otherwise clean Ge(001)-2×1, reaction Ga(CH3)2* → GaCH3* + CH3* (decomposition of an adsorbed fragment; the group's CH3 moves to a surface Ge atom that is three or more bonds from its site, and its Ga atom bonds to a surface Ge atom that is two bonds from its site) at the two atoms of one dimer (Ge-Ga(CH3)2 and Ge-CH3), 2.56 nm² cell by HSE06-D3(BJ)//r2SCAN+rVV10 (remark: not checked against measurements) => reaction energy (ΔE_rxn) -0.18 eV, reaction energy for forming the product at the most favorable site found -0.70 eV
reaction CN* → C* + N* on Al/Co-terminated CoAl(110) precovered with 6.6 AlCl per nm², 0.91 nm² cell by r2SCAN+rVV10//rev-vdW-DF2 (remark: not checked against measurements; an adsorbed state may be short-lived; the slab's lower magnetic state isn't used) => ΔrE for separately adsorbed species 0.33 eV
the reaction Ta(NH2)Cp2* → TaCp2(NH)* + H* on N-terminated ε-TaN(10-11) by optB88-vdW//rev-vdW-DF2 (remark: this method puts whole depositions too far uphill) => ΔrE for separately adsorbed species -1.33 eV
reaction Hf(N(CH3)2)2CpN* + H* → Hf(N(CH3)2)CpN* + HN(CH3)2* on Hf/N-terminated HfN(100) by optB88-vdW//rev-vdW-DF2 (remark: this method puts whole depositions too far uphill) => ΔrE for separately adsorbed species 0.42 eV
the reaction cyclo[C(CH3)N(CH3)SiHN(CH3)]* → cyclo[C(CH3)N(CH3)SiN(CH3)]* + H* on Ni(111) by r2SCAN+rVV10//rev-vdW-DF2 (remark: not checked against measurements) => ΔrE for separately adsorbed species -0.51 eV
elementary step cyclo[C(CH2)CHCHCHCH]* → cyclo[C(CH2)CCHCHCH]* + H* on D0₂₃-type ZrAl3(110) with Al termination by optB88-vdW//rev-vdW-DF2 (remark: not checked against measurements) => ΔrE for separately adsorbed species 0.30 eV
reaction Al(CH3CH(CH2)CH3)I* → Al(CH3CH(CH2)CH3)* + I* on Al/Cu-terminated θ-CuAl2(101) by r2SCAN+rVV10//rev-vdW-DF2 (remark: this method puts whole depositions too far uphill) => ΔrE for separately adsorbed species -0.25 eV
bare (001) surface of monoclinic WO3, reaction InMe3 → InMe2* + Me* (dissociative adsorption), 1.08 nm² cell by rev-vdW-DF2//r2SCAN+rVV10 (remark: not checked against measurements) => product energy referenced to the separated reactants -0.48 eV
amorphous SiOCN network in which 11% of the atoms are hydrogen (simulation cell Si40O40N18C10H14), reaction Si-O + HCl → Si-Cl + H-O of one molecule with one Si-O bond, at one 1.6 Å bond picked as typical, with the attacked Si bonded to 4 O, and the leaving O to 2 Si at an angle of 142° to the bond by rev-vdW-DF2 on r2SCAN+rVV10 geometries (remark: the same calculation in r2SCAN+rVV10 missed its lab check on reaction energies; the glass is a bond-switching model; the attacked bond doesn't fully break) => reaction energy relative to the gas-phase molecule and the pristine glass (negative = exothermic) 1.45 eV
splitting of chemisorbed CH3C(CH2)NH2 into adsorbed CH2C(CH2)NH2 and a hydrogen adatom on Al-terminated NiAl(100) by r2SCAN+rVV10//rev-vdW-DF2 (remark: not checked against measurements) => ΔrE for separately adsorbed species 0.19 eV
reaction H2O2* → 2 OH* on Ir(111) precovered with 1.9 hfac per nm², 1.61 nm² cell, hfac: hexafluoroacetylacetonate by optB88-vdW//rev-vdW-DF2 (remark: not checked against measurements; an adsorbed state may be short-lived; the layer rearranges into a higher form than its reference, and a lower one may exist) => ΔrE for separately adsorbed species -2.25 eV
reaction Al(acac)(CH3)2* → Al(acac)(CH3)* + CH3* on Al/Ru-terminated RuAl(110), acac: acetylacetonate by r2SCAN+rVV10//rev-vdW-DF2 (remark: this method puts whole depositions too far uphill; the slab's lower magnetic state isn't used) => ΔrE for separately adsorbed species -0.30 eV
surface reaction HCHO_ads → HCO_ads + H_ads on Rh(111) with 3.0 × 10¹⁴ cm⁻² of preadsorbed CH2CHCH2, 1.01 nm² cell by r2SCAN+rVV10//rev-vdW-DF2 (remark: not checked against measurements; the slab's lower magnetic state isn't used) => ΔrE for separately adsorbed species -0.63 eV
splitting of chemisorbed Al(C2H5)F2 into adsorbed Al(C2H5)F and a fluorine adatom on Al-terminated Ni2Al3(10-11) by r2SCAN+rVV10//rev-vdW-DF2 (remark: this method puts whole depositions too far uphill) => ΔrE for separately adsorbed species 0.36 eV
*CH3CH2OH → *CH2CH2OH + *H on Ru(0001) predosed with fluorine to 11.8 atoms nm⁻², 1.02 nm² cell by r2SCAN+rVV10//rev-vdW-DF2 (remark: not checked against measurements) => ΔrE for separately adsorbed species 1.44 eV
rutile-structured SnO2 (110) surface without adsorbates, etch step *OH + *OH → *O + H2O(g) (H2O forming from OH and a neighbouring OH; once the site has reacted with 2 HCl), 1.29 nm² cell by r2SCAN+rVV10 (remark: not checked against measurements; sensitive to the slab's thickness; the initial surface may have a lower form) => net energy change of the reaction ending in isolated products 3.67 eV, reaction energy to the adsorbed final state, before desorption 1.65 eV